Simulation summary

LuLaTe6, 2D sheet by GGA-PBEsol (remark: doubtful) → workfunction 4.86 eV
GeBiSbTe4, sheet, +2.4% biaxial strain in its plane by HSE → calculated Eg^dir 0.667 eV
BaCdPF (space group P4/nmm), +4.5% biaxial strain in the (001) plane by MACE-MPA-0 (machine-learned potential) → average volume per atom 24.4 A^3/atom
cubic cesium hexafluoroaluminate, uniaxial strain ∥ [111]: +2%, transverse dimensions constant by HSE → calculated E_gap 8.58 eV
Cu2Cl3 (space group R-3c) by revPBE → DOS near EF (about ±0.2 eV) 1.095 states/eV per atom, spin polarization near EF -7.00 %, largest atomic spin magnetic moment 0.056 Bohr magnetons
cubic Mg3Sb2P4 (space group P-43m), +3.6% biaxial strain parallel to (001), zero out-of-plane strain by GGA-PBEsol → average nearest-neighbor distance 2.683 Å, shortest bond length from Sb to its first coordination sphere 2.662 Å, largest Sb–ligand distance in the first coordination shell 2.755 Å
NaMn2Ga3O8 (space group Pmna) by PBE+U → net magnetic moment μ 0.00 μB per atom
rhombohedral Ga2Al3P2As3 (space group R3m), +3% uniaxial strain parallel to [1-100] by GGA-PBEsol → calculated Eg^dir 0.943 eV
hexagonal NbSnS4 (space group P-6m2) by PBE+D3(BJ) → enthalpy of formation -0.67 eV/atom
hexagonal CoSe (cobalt(II) selenide) (space group P63/mmc), -3.6% uniaxial strain parallel to [0001] by LDA → lowest q = 0 optical phonon frequency ν_opt (minus sign if imaginary) 68.19 cm^-1
tetragonal ZrOS (zirconium oxysulfide) (space group I-4m2) by GGA-PBEsol (remark: without LO-TO splitting) → maximum zone-center phonon frequency (no LO-TO splitting) 501 cm^-1
hexagonal Pt6GeSi2 (space group P-62m), -2% uniaxial strain parallel to [11-20] by BLYP → DOS near EF (about ±0.2 eV) 0.215 states/eV per atom
tetragonal Mn6InGaC2 (space group P4/mmm), +3% biaxial strain parallel to (001), zero out-of-plane strain by AM05 → calculated E_gap 0.00 eV
tetragonal Sr2Pb2ZrSnTi2O12 (space group I4mm), -3% (110) biaxial strain by GGA-PBEsol → average volume per atom 12.5 A^3/atom
In4Sb2STe8 (space group C2/m), on the lattice of Bi4Sb2STe8 by rVV10 (remark: doubtful) → DOS near EF (about ±0.4 eV) 0.239 states/eV per atom
A15 Nb3Si by LDA (remark: doubtful) → electronic DOS g(EF) 1.263 states/eV per atom